DFT results

Formula	Symmetry	System	Theory	Remark	Result
rhombohedral ZnInGaO4	R3m, no. 160	tungsten-on-gallium substitution, ordered model, charge +3	r2SCAN meta-GGA	-	W off-site displacement Δr 0.01 Å
aqueous cleavage of the Si-Si bond of Si(OSiH3)(SiH3)(OH)-SiH3 (a cluster model of silicon with oxygen) by HF2⁻	-	3 further explicit waters, etchant at 1 mol/L, associative path	ωB97M-V/SMD//B3LYP-D4	this method missed its lab check	Gibbs energy change ΔG for forming the prereaction complex from the separated reactants at 25 °C 21.9 kJ/mol; Gibbs free energy of the first transition state (Si-F bond formation and 2 H transfers) relative to the separated reactants at 25 °C 36.7 kJ/mol; relative Gibbs energy of intermediate 1 (adduct, 25 °C, separated reactants = 0) 31.7 kJ/mol; relative Gibbs energy of TS2 (Si-Si cleavage, 25 °C, separated reactants = 0) 47.6 kJ/mol; Gibbs free energy of the second intermediate (bond cleaved, new group on the central atom) relative to the separated reactants at 25 °C 37.8 kJ/mol; ΔG(TS3, H transfer) vs. separated reactants at 25 °C 40.3 kJ/mol